First-principles data

Compound  Symmetry  System  Theory  Remark  net magnetization [μB/atom]
NiCo4  Immm  -  TM  -  1.48
Np2Rh2In  P4/mbm  (100) surface, 3.7 Å film  hybrid DFT (HSE06)  -  1.70
Cs2CuMnCl6  I4/mmm  -  TM  -  0.40
Cu3Ni7(100) surface  C2/m  thickness t = 12.3 Å  DFT-PBEsol  -  0.35
NiCo4Ru(110) surface  Amm2  thickness t = 5.3 Å  DFT-PBEsol  -  1.20
Cd2Re5MnGe4  Cmmm  -  r2SCAN+rVV10  not the ground state  0.30
Zn2MnN3  Cmc21  -  DFT (r2SCAN)  not the ground state  0.33
τ-MnAl  P4/mmm  -  DFT (r2SCAN)  -  1.35
Ga3Co4Ge(110) surface  P4/mmm  thickness t = 4.0 Å  DFT (r2SCAN)  -  0.69
GaFeMn2  -  slab model of the (110) surface, approx. thickness 8 Å, Sn instead of the outermost Ga  DFT-PBEsol  doubtful: the cells may be in different spin or electronic states, so their differences needn't come from the stated change  0.46
Co5Si(101) surface  P4/mmm  thickness t = 5.0 Å  DFT (r2SCAN)  -  1.43
VPt4S3Se7  Cm  -  DFT (r2SCAN)  -  0.10
Nd2CN2O2(11-20) surface  P-3m1  thickness t = 3.8 Å  DFT-PBEsol  -  0.86
LuCrO4  I41/amd  (110) surface, 4.9 Å film  DFT (r2SCAN)  -  0.17
MnFe2Co  Pmm2  -  hybrid DFT (HSE06)  -  2.82
Mn3Co5Ni2  P4/mmm  -  DFT-PBEsol  not the ground state  0.96
CoLaSrH6(110) surface  F-43m  thickness t = 7.7 Å  PBEsol+SOC  doubtful  0.11
CuSO4  P-42c  -  DFT-PBEsol  -  0.17
Ni3Mn(0001) surface  P63/mmc  thickness t = 4.0 Å  DFT-PBEsol  -  1.38
MnNi2  -  (001) film, about 11 Å thick ({100} on the underlying cubic axes)  hybrid DFT (HSE06)  -  1.81
Ni8PtCo4(100) surface  C2/m  thickness t = 7.8 Å  DFT-PBEsol  -  1.00
GaNiCoTi  F-43m  -  AM05  -  0.00
MnAs2F12  P-1  two-dimensional crystal, 1 monolayer  DFT (r2SCAN)  -  0.33
Co2SrPAs  I4mm  -  DFT (LDA)  -  0.07
Ru2CrV  P4/mmm  -  DFT (LDA)  -  0.58
Ta5Mn4Fe  P4/mmm  -  DFT-PBEsol  -  0.05
FeMnTi2  Fm-3m  -  BEEF-vdW  -  0.11
In2IrO6  P42/mnm  -  hybrid DFT (HSE06)  -  0.11
TiMn2Se4(010) surface  Cm  thickness t = 8.7 Å  HISS  -  1.43
MoV2SrO8  C2/m  -  DFT-PBEsol  -  0.15
tetragonal BaFe2As2  I4/mmm  (101) surface, 7.5 Å film  DFT-PBEsol  -  0.63
RuIr2Co  P4/mmm  (110) surface, 3.8 Å film  HISS  doubtful: the cells may be in different spin or electronic states, so their differences needn't come from the stated change  1.51